r²SCAN predicts that Mn6NiPdN2 [P4/mmm] has a mean imaginary part of the interband dielectric function from 800 to 2500 nm of 27.
r²SCAN predicts that Rh$_5$Ir$_4$Zn [No. 123] has a mean imaginary part of the interband dielectric function from 800 to 2500 nm of 82.